We ran B3LYP-D4/C-PCM on the second intermediate in the aqueous cleavage of the Si-N bond of Si(NH2)3-NH2 (a cluster model of silicon nitride) by HF2⁻ with NH4⁺ (3 further explicit waters, etchant at 1 mol/L, its parts already together, associative path; at this point: adduct) and found that its Si–N distance to the leaving group is 1.734 Å and its new bond–leaving group bond angle is 92 deg.
When a Ga atom (bonded to 5 O; 3.66 Å from the defect) at an O vacancy (charge 0; the missing O was bonded to 3 Ga; nearest metals Ga at 1.4 Å, Ga at 1.7 Å, Ga at 2.3 Å, Ga at 3.0 Å and Ga at 3.6 Å) in glassy Ga2O3 is calculated with r2SCAN meta-GGA (remark: such values missed their lab check; a learned potential made the glass), the ⁷¹Ga QCC (C_Q) is 19.8 MHz and the quadrupole asymmetry parameter η is 0.55.
When the homogeneous gas reaction in which Ir(CH3)F5 and Al(CH3)3 swap ligands to yield Ir(CH3)2F4 and Al(CH3)2F is calculated with ωB97X-D3(BJ), the transition-state entropy at 298 K and 1 bar (relative to the separated reactants, quartet path, step 2 of 2) is -160.3 J/(mol K) and the zero-point contribution to the transition-state enthalpy (relative to the separated reactants, quartet path, step 2 of 2) is 0.6 kJ/mol.
When an O atom (bonded to 1 In and 3 Zn; to 1 In, 1 Ga and 2 Zn without the defect; 3.96 Å from the defect) at an O vacancy (charge +2; the missing O was bonded to 1 Ga and 2 Zn; nearest metals Zn at 2.3 Å, Zn at 2.4 Å, Zn at 2.9 Å, Ga at 3.0 Å and Ga at 3.1 Å) in amorphous 1:3:6 indium-gallium-zinc oxide is calculated with LAK on r2SCAN geometries (remark: such values missed their lab check; a learned potential made the glass; includes a lasting rearrangement of the glass), the ¹⁷O quadrupole coupling C_Q (eQV_zz/h) is 1.00 MHz.